Simulation summary

crystal; symmetry; method; net magnetic moment μ [μ_B/atom]
orthorhombic BaCu₂Te₂; Pnma, #62; r2SCAN+rVV10; 0.00
La2Ti2O3Se2; I4/mmm; DFT (r2SCAN); 0.00
orthorhombic ZrNiB₂; Pnma, #62; DFT (r2SCAN); 0.00
tetragonal Sc₂BC₂; I4/mmm, #139; r2SCAN+rVV10; 0.00